Simulation summary

crystal & theory & minimum adatom–Si distance at the TS of the lowest-barrier hop [angstrom] & adatom height at the transition state of the easiest hop, relative to the clean surface's outermost atom [angstrom] & Bader partial charge at the lowest-barrier hop's transition state [e] & absolute value of the Hirshfeld-projected spin moment on the adatom, easiest-hop TS [μ_B] \\
\hline
single O adatom on bare CoSi2(111), ending in a Si-Co-Si trilayer & r2SCAN+rVV10 & 1.59 & 1.00 & -1.36 & 0.00 \\